Calculated properties

crystal & symmetry & system & theory & lowest optical phonon at the zone centre (negative if imaginary) [cm⁻¹] \\
\hline
copper nitride & P6$_3$22 & - & GGA-PBEsol & -47.74 \\
AuCd-type PtNb & - & [010]–[001] shear strain: +5.4% & SG4 & 90.39 \\
PdFe$_3$C & Pm-3m & - & MACE-MPA-0 (machine-learned potential) & 129.7 \\
SnGe$_5$Si$_2$ & Cmm2 & +3% (001) biaxial strain & GGA-PBEsol & 66.55 \\